| formula | symmetry | case | functional | remark | result |
|---|---|---|---|---|---|
| HfO4Zr | Pc | Zr vacancy (V_Zr), net spin 0 μB at charge -2 and 1 μB at charge -3, in a metastable form at charge -2 | r2SCAN meta-GGA | one charge is never the lowest (negative U); this method missed its lab check | (2−/3−) charge transition level above the VBM 0.74 eV; (2−/3−) charge transition level below the CBM 3.72 eV |
| m-HfO2 | - | interstitial Ir (Ir_i), net spin 0 μB at charge +1 and 1 μB at charge 0 | HSE06 hybrid DFT | one charge is never the lowest (negative U) | (+/0) charge transition level above the VBM 5.04 eV; (+/0) charge transition level below the CBM 0.68 eV |
| nickel interstitial embedded in the layer of an unsupported 2H-WS2 monolayer | - | - | HSE06 hybrid DFT | the same atoms are lower as another defect; such values missed their lab check | (+/0) charge transition level above the VBM 0.28 eV; (+/0) charge transition level below the CBM 2.08 eV; vacuum-aligned ε(+1/0) -5.83 eV |
| As2Se3 | C2/m | interstitial W (W_i) | HSE06 hybrid DFT | a lower state may be missing; spin-orbit coupling matters here, and is left out; less sure for a partly filled d or f shell; a charge may not be stable; an unsure finite-size correction; this method missed its lab check | (5+/4+) charge transition level above the VBM 0.04 eV; (5+/4+) charge transition level below the CBM 0.98 eV |